DFT results

GGA-PBEsol run on InAl2AsSb2 (P3m1), on the lattice of InGa2AsSb2 (remark: without LO-TO splitting) finished: highest phonon wavenumber at q = 0 (without LO–TO splitting) = 325 1/cm
PET-OMat-S (machine-learned potential) run on silicon ditelluride (I-42d), +0.8% uniaxial strain along [001] finished: atomic volume = 35.9 A^3/atom
PBEsol+DMFT run on ZrRhAuZn (I-4m2) finished: largest long-lived d-shell local moment in the paramagnetic state = 0.053 Bohr magnetons, maximum instantaneous local moment of a d shell = 1.165 Bohr magnetons, quasiparticle mass renormalization = 1.040
HSE run on Ti2Bi5Se12 (C2/m) finished: formation energy from the elements = -0.54 eV atom⁻¹
HSE run on NaLiTe (P42/mmc) finished: unit-cell parameter a = 4.916 Å, c = 6.960 Å, calculated density = 3.111 g/cc, average nearest-neighbor distance = 3.011 Å
LDA run on sodium hydrogen sulfide (I4/m), +2.4% biaxial strain in the (001) plane finished: E(ε) − E(0) = 3.704 meV atom⁻¹, average of the two in-plane principal stresses (tension taken as positive) = 1.417 GPa
PET-OMat-S (machine-learned potential) run on AgCu2AlO4 (I-42m) finished: elastic constant C44 = 28.31 GPa, ν_H = 0.376, aggregate compressional wave velocity V_P = 5.010 km s⁻¹, v_t (polycrystal) = 2.234 km s⁻¹, elastic-constant Debye temperature T_D = 331.4 K
HSE run on KNbO3 (Amm2), +1.6% biaxial strain in the (010) plane finished: calculated E_gap = 3.43 eV
GGA-PBEsol run on BeGa2SiN4 (I-42m) finished: static dielectric constant = 9.7
GGA-PBEsol run on La2In2O2Se3S (Pmc21) (remark: doubtful) finished: relative permittivity ε_r (electronic contribution, averaged over directions) = 8.668, mean long-wavelength refractive index = 2.944
HSE run on BaMgTl2Cl6 (R-3) finished: elastic-constant Debye temperature T_D = 144.4 K
r²SCAN run on Ag2B2SeS3 (P1) finished: calculated E_gap = 1.75 eV